MnNiRhGe [I-4m2] was studied in r²SCAN, where its elastic anisotropy index Aᵁ equals 2.5.
ScNi2RhB [P4/mmm] was studied in r²SCAN, where its elastic anisotropy index Aᵁ equals 5.4.
HfRh6Ge3P [P-6m2] was studied in r²SCAN, where its elastic anisotropy index Aᵁ equals 0.15.
Within r²SCAN, CaGaF6 [Fm-3m, no. 225] is found to have an elastic anisotropy index Aᵁ of 15.
Ti4NiIr3 [I4/mmm, no. 139] was studied in r²SCAN, where its elastic anisotropy index Aᵁ equals 2.2.
Sc3Zr3FeBi2 [P-62m, no. 189] was studied in r²SCAN, where its elastic anisotropy index Aᵁ equals 0.24.
La2Ni4IrGe3 [P-4m2, no. 115] was studied in r²SCAN, where its elastic anisotropy index Aᵁ equals 0.65.
Ca2Ni4Ga3Si [P-4m2, no. 115] was studied in r²SCAN, where its elastic anisotropy index Aᵁ equals 1.1.